Q: What does r2SCAN+rVV10 give for SiH3(NSi2H6) adsorbed on Cu (111), bare (surface cell area 0.88 nm²)?
A: The minimum interatomic distance between Si of the adsorbed molecule and Cu of the substrate surface is 2.36 Å, the minimum interatomic distance between H of the adsorbed molecule and Cu of the substrate surface is 1.62 Å, the maximum Si-H bond elongation upon adsorption is 12 % and the q<sub>Bader</sub> of the adsorbed molecule is -0.18 e.